Simulation summary

An In atom (neighbours O at 2.13, 2.14, 2.14, 2.15, 2.39 and 2.57 Å; nearest metal Ga at 3.00 Å; 4.71 Å from the defect) at an O vacancy (charge +1; the missing O was bonded to 1 Ga and 2 Zn; nearest metals Ga at 1.6 Å, Zn at 2.0 Å, Zn at 2.4 Å, Ga at 2.7 Å and Ga at 2.7 Å) in amorphous InGaZnO4 (cooled at 270 K/ps) was studied in LAK on r2SCAN geometries (remark: not checked against measurements; a learned potential made the glass; the isotropic part lacks core polarization; this form is never the stable one in HSE06), where its a_iso(¹¹⁵In) equals 44.5 MHz, its ¹¹⁵In A-tensor principal value (smallest by absolute value) equals 43.4 MHz, its intermediate-magnitude principal value of the ¹¹⁵In hyperfine tensor equals 43.5 MHz and its A_max(¹¹⁵In) (hyperfine principal value of largest magnitude) equals 46.8 MHz.